Calculations on the reaction MoO2Cl2 → MoO2Cl2 (which only trades Cl with the surface, and is left with no bond to it) on Cu(100) bearing 0.5 ML of fourfold-hollow Cl in a centred (2×2) arrangement (A = 1.01 nm² per cell) with r²SCAN+rVV10 (remark: the saddle may be that of another motion) yield a dTS(Mo–Cl) of the bond cleaved in the reaction of 3.01 Å, a lower limit of the transition-state imaginary frequency of 48 cm^-1 and a zero-point vibrational energy (ZPVE) correction to the transition-state energy vs separated reactants of 0.02 eV. With r²SCAN+rVV10, we obtain for the reaction Cl* + MoOCl4 → MoOCl5* (bound by one of its O in the place of that Cl) on Si(100)-(2×1), with one Cl on each dimer atom (1.18 nm² cell) a Mo–Cl separation at the saddle point for the bond that forms of 2.74 Å, an O–Si separation at the saddle point for the bond that forms of 2.17 Å, a dTS(Cl–Si) of the bond cleaved in the reaction of 2.18 Å and a lower limit of the transition-state imaginary frequency of 163 cm^-1.